cubic ZnAl2S4 (111)/rhombohedral RbErO2 (0001) interface by r2SCAN+rVV10 with HSE06 band edges (remark: 4f levels left out) => valence-band offset (ZnAl2S4 minus RbErO2) 1.25 eV, conduction-band offset (ZnAl2S4 minus RbErO2) -0.428 eV
cubic YAg (100) grown on tetragonal NbIr (110) by r2SCAN+rVV10 => separation work 3.60 J/m², minimum interfacial distance 2.62 Å, work function of YAg minus that of NbIr -1.11 eV